At the r2SCAN+rVV10 level, C8H7N9O8 in P-1, no. 2 shows a mean Bader charge (C) of 0.63 e, a mean Bader charge (H) of 0.14 e, a mean Bader charge (O) of -0.48 e and a mean Bader charge (N) of -0.24 e. According to r2SCAN, Y2Zn3Ga in Pmm2 has a mean Bader charge (Y) of 1.63 e, a mean Bader charge (Zn) of -0.76 e and a mean Bader charge (Ga) of -0.98 e.